Computed values

Task: estimate the r2SCAN+rVV10 result for a single HF molecule on free-standing monolayer hexagonal BN with a four-atom nanopore centred on a missing N, rimmed by 6 atoms each with one H (translocation transition state).
Answer: d(COM–sheet mid-plane) 0.41 Å, radial distance of the mass center from the surface normal through the defect center 0.24 Å, acute angle between the line from the molecule's F to its H and the sheet's normal 89 degrees, Bader net charge Q_mol on the molecule -0.10 e, shortest interatomic distance between the molecule's hydrogen and the sheet's nitrogen 1.53 Å and intramolecular F–H distance 1.001 Å

Q: What does r2SCAN+rVV10 give for an m-Hf0.5Zr0.5O2 (001) slab in vacuum (P21/c, 6 cation layers) (Hf and Zr in alternate planes, 2×1 cell, bare, doped with 2 Ga for Hf and 1 O vacancy per 53 Å² cell, dopants in the second cation layer at the face with the lower vacuum level before doping) (remark: not checked against measurements; includes a lasting rearrangement of the host)?
A: The average effective coordination number of Ga is 4.45, the mean Ga–ligand bond length is 1.915 Å, the ⟨q_Bader⟩ of Ga is 1.92 e, the shortest Ga–Ga distance is 3.68 Å, the shortest Ga–V_O distance is 2.01 Å and the average bond vector change in regions remote from the dopants is 0.04 Å.